Computed values

When Hf$_{2}$ScBiO$_{8}$ (space group P2, #3) is calculated with PBEsol, the heat of formation is -2.77 eV/atom.
When cubic Li$_{3}$Sb(100) covered by cubic SmRh(100) is calculated with r2SCAN+rVV10, the minimum distance across the interface d$_{min}$ is 2.42 angstrom and the potential step due to the interface dipole is 1.91 eV.